According to DFT-PBE, TaNbN2 (space group Pmma) (+1% uniaxial strain along [010], other dimensions held) has a D(E) averaged from about 0.2 eV below to about 0.2 eV above E_F of 0.189 states/eV per atom, an elastic strain energy of 1.757 meV/atom and an axial stress under uniaxial loading (tensile positive) of 5.953 GPa.
At the PET-OMat-S (machine-learned potential) level, Mo1 Ni1 (space group #123) shows a formation enthalpy of 0.0 eV/atom.
At the DFT (LDA) level, C2 Ga1 In1 Mn6 (space group #225) (ISPIN = 1) shows a D(E) averaged from about 0.2 eV below to about 0.2 eV above E_F of 1.839 states/eV per atom.
According to DFT-PBEsol, NaCl-type SrSe (uniaxial ε_[001] = +2.4%, ε_⊥ = 0) has a wavenumber of the lowest-lying optical phonon at the Brillouin zone centre (negative if imaginary) of 112.3 cm⁻¹, a ⟨ε_∞⟩ of 5.344, a zero-frequency electronic refractive index (directional average) of 2.312 and an extraordinary minus ordinary refractive index of -0.011. As measured, unstrained SrSe (Fm-3m) has a refractive index of 2.22 (at 589 nm). As measured, unstrained SrSe (rock-salt, Fm-3m) has an electronic permittivity of 4.8.
At the PET-OMat-S (machine-learned potential) level, Co3 Fe2 Ni3 (space group #115) shows a K_0 of 175 GPa.
According to HSEsol, antiperovskite Ca3SnO (space group Pm-3m) has a calculated E_g (direct) of 0.350 eV.
At the DFT (r2SCAN) level, In1 O10 Sr5 V2 (space group #139) shows a magnetic moment per atom of 0.2 μ_B/atom.
According to DFT-PBEsol, Ni2AgIn (space group P-6m2) (+3% biaxial strain in the (0001) plane, other dimensions held) has a calculated energy band gap of 0.0 eV.
At the HSE06@PBE level, an isolated sheet of Se3 Y2 (same cell size and shape as Bi2Se3) shows an E_vac − E_CBM of 4.2 eV.
According to DFT-PBEsol, As1 B6 N3 P2 (space group #8) (under biaxial strain of +3% in the (001) plane) has a calculated energy band gap of 0.0 eV.
According to DFT-PBE, an isolated sheet of ordered In0.5Ga0.5Se has a length of lattice vector a of 3.930 Å, a lattice constant b of 6.835 Å, a ⟨d_NN⟩ of 2.534 Å and a separation of the outermost nuclei along the surface normal of 5.155 Å.
According to DFT-PBEsol, Mn1 Zn3 (space group #123) (under biaxial strain of +0.8% in the (001) plane) has a D(E) averaged from about 0.4 eV below to about 0.4 eV above E_F of 0.412 states/eV per atom, a highest spin moment of any atom of 2.616 μB, an elastic strain energy of 0.440 meV/atom and a mean in-plane normal stress in the tension-positive convention of 1.049 GPa. In the lab, unstrained Mn1 Zn3 (α) shows an ordered moment of 2.5 μB (for Mn, neutron diffraction).
According to DFT-PBEsol, Ba1 O3 Se1 (space group #11) has an avg. NN distance at the Ba site (7 neighbors) of 2.785 Å.
According to DFT-PBE, Al3PAs2 (space group Imm2) (+2% uniaxial strain along [100], other dimensions held) has an elastic strain energy of 3.665 meV/atom and an axial stress under uniaxial loading (tensile positive) of 2.610 GPa.
At the DFT-PBEsol level, O4 Ti1 V1 (space group #14) (remark: doubtful) shows a D(E) averaged from about 0.4 eV below to about 0.4 eV above E_F of 0.416 states/eV per atom and a degree of spin polarisation around E_F of 78.25 %.
According to PET-OMAD-S (machine-learned potential), CaMgSi (space group P4/nmm) has a formation enthalpy of -0.4 eV/atom.
According to EAM (force field), Fe2PtNi9 (space group P4/mmm) (+2% uniaxial strain along [100], other dimensions held) has an elastic strain energy of 3.103 meV/atom and an axial stress under uniaxial loading (tensile positive) of 4.371 GPa.
At the MS2 level, Mo1 S1 Te1 (space group #164) (under biaxial strain of +0.8% in the (0001) plane) (remark: doubtful: the gap is so narrow that the bands may be crossed or inverted) shows a calculated energy band gap of 0.1 eV.
According to PET-OMat-S (machine-learned potential), Co1 Mn1 Sb6 (space group #12) has a K_0 of 62 GPa.
According to DFT-PBE, Li4SrTe2Br2 (space group P4/mmm) has a calculated energy band gap of 2.3 eV.
At the HSE06@PBE level, ordered Ge0.25Si0.75O2 (space group #5) ((100) in-plane biaxial strain of +2%, no out-of-plane cell relaxation) shows a calculated energy band gap of 6.9 eV.
At the DFT-PBEsol level, Co1 La1 P1 S1 (space group #129) shows a D(E) averaged from about 0.2 eV below to about 0.2 eV above E_F of 0.661 states/eV per atom, a degree of spin polarisation around E_F of 13.49 % and a highest spin moment of any atom of 0.390 μB.
At the SCAN level, Ga3AlAs4 (space group Pm) shows an electron band mass of 0.05 m₀.
According to DFT-PBEsol, Hf1 N2 Nb1 (space group #187) has a D(E) averaged from about 0.2 eV below to about 0.2 eV above E_F of 0.336 states/eV per atom and a Fermi velocity averaged over the Fermi surface of 4.715 10⁵ m/s.